Computed values

Ba2SrAu2Al2O5 [#139] by r²SCAN -> volume 16.1 Å3/atom
TlCuO [#63] by r²SCAN+U -> volume 23.6 Å3/atom
SrCaSn2O6 [Pmc21] by HSE -> volume 12.8 Å3/atom
Na2AgPS4 [#121] by r²SCAN -> volume 20.7 Å3/atom